Calculated properties

BaSrAu (No. 107)
functional: r2SCAN+rVV10
ε2^inter(0.5 eV): 16
ε2^inter(0.75 eV): 21
ε2^inter(1 eV): 22
ε2^inter(1.25 eV): 24
ε2^inter(1.5 eV): 18
ε2^inter(2 eV): 9.1

Fe4RhPd4 (No. 139)
functional: r²SCAN
ε2^inter(0.5 eV): 53
ε2^inter(0.75 eV): 36
ε2^inter(1 eV): 29
ε2^inter(1.25 eV): 34
ε2^inter(1.5 eV): 31
ε2^inter(2 eV): 32